{"formula": "α-cristobalite SiO2(101) surface with 4.9 single silanols/nm²", "case": "etch step (*O)SnF3 + HF(g) + H2O(g) → *OH + H2O(g) + SnF4(g) (HF breaking the last Sn-O back bond, with H2O as the proton's relay; once the site has reacted with 2 HF; Sn in place of the reacting Si atom; the site also has a dative bond to *OH), 1.63 nm² cell", "xc": "HSE06-D3(BJ)//r2SCAN+rVV10 with a ωB97M-V cluster correction", "remark": "not checked against measurements; a lower adsorbed state, with the proton already passed, may exist; a proton is already shared or passed in the adsorbed state", "E(slab with both reactants co-adsorbed) − E(slab) − ΣE(isolated molecules) [eV]": -1.49}
{"formula": "(2×1)-reconstructed Si(100) surface with one NH2/H pair on every dimer and all NH2 on the same side of the row", "case": "etch step (*Si)2(*SiH)Si(NH2) + HF(g) + H2O(g) → (*Si)(*SiH)SiF(NH2) + *SiH + H2O(g) (HF breaking the Si-Si back bond, with H2O as the proton's relay), 1.18 nm² cell", "xc": "HSE06-D3(BJ)//r2SCAN+rVV10 with a ωB97M-V cluster correction", "remark": "not checked against measurements", "E(slab with both reactants co-adsorbed) − E(slab) − ΣE(isolated molecules) [eV]": -1.24, "overall reaction energy (isolated reactants to isolated products) [eV]": -0.77, "energy of the adsorbed products relative to the separated reactants [eV]": -1.10}
{"formula": "Ge(110), with one H on each top Ge atom", "case": "etch step (*Ge)(*GeH)2GeH + HF(g) + HF(g) → (*Ge)(*GeH)2GeF + HF(g) + H2(g) (HF replacing H, with a second HF as the proton's relay), 1.36 nm² cell", "xc": "HSE06-D3(BJ)//r2SCAN+rVV10 with a ωB97M-V cluster correction", "remark": "not checked against measurements", "E(slab with both reactants co-adsorbed) − E(slab) − ΣE(isolated molecules) [eV]": -0.43, "overall reaction energy (isolated reactants to isolated products) [eV]": -0.32, "energy of the adsorbed products relative to the separated reactants [eV]": -0.78, "energy cost of releasing both volatile products from the surface into the gas phase [eV]": 0.46}
{"formula": "F-terminated m-HfO2(-111) (18.3 F nm⁻²)", "case": "etch step *HfF5 + *O + HF(g) + HF(g) → *HfF5-F + *O-H + HF(g) (HF splitting its H-F bond over HfF5 and O, with a second HF as the proton's relay), 1.31 nm² cell", "xc": "ωB97M-V//r2SCAN+rVV10", "remark": "not checked against measurements; the surface is metastable, as it has a lower form", "initial-state coadsorption energy E_coads for both molecules (negative values indicate binding) [eV]": -1.48}
{"formula": "a-Si3N4 surface model with 4.3 NH2 sites and 4.3 NH sites per nm²", "case": "etch step (*N)2(*NH)SiF + HF(g) + H2O(g) → (*N)(*NH)SiF2 + *NH + H2O(g) (HF breaking the Si-N back bond (to *N), with H2O as the proton's relay), at the Si that starts bonded to F at 1.61, N at 1.70, N at 1.78 and N at 1.82 Å, whose 1.78 Å bond breaks, 1.16 nm² cell", "xc": "HSE06-D3(BJ)//r2SCAN+rVV10", "remark": "not checked against measurements; one patch of a glass that a learned potential made; one site of one small amorphous model; the surface is metastable, as it has a lower form", "E(slab with both reactants co-adsorbed) − E(slab) − ΣE(isolated molecules) [eV]": -1.30, "overall reaction energy at the best site identified (reactants and products both separated) [eV]": -2.11}
{"formula": "Si0.5Ge0.5(100) (2×1) reconstruction with one H on each atom of the dimers", "case": "etch step (*Si)2(*SiH)GeF + HF(g) + H2O(g) → (*Si)2GeF2 + *SiH2 + H2O(g) (HF breaking the Ge-Si dimer bond, with H2O as the proton's relay), at a site where one Ge atom starts bonded to F at 1.76, Si at 2.40, Si at 2.41, Si at 2.45 Å, 1.22 nm² cell", "xc": "r2SCAN+rVV10", "remark": "not checked against measurements; one random arrangement of the alloy", "initial-state coadsorption energy E_coads for both molecules (negative values indicate binding) [eV]": -0.99, "overall reaction energy, separated reactants to separated products [eV]": -0.77, "reaction energy before product desorption, relative to the separated reactants [eV]": -1.09, "desorption energy of the product molecule [eV]": 0.32}